Computed values

ordered Sc0.6Ga0.4N [I4/mmm, #139], at the lattice parameters of Sc3In2N5 by HSE03 => theoretical band gap 0.86 eV
dinickel boride [I4/mcm, #140], +2% equibiaxial strain in (110) by DFT-PBE => theoretical band gap 0.00 eV [measured: unstrained Ni2B (I4/mcm): band gap = 0 eV (metallic, no gap)]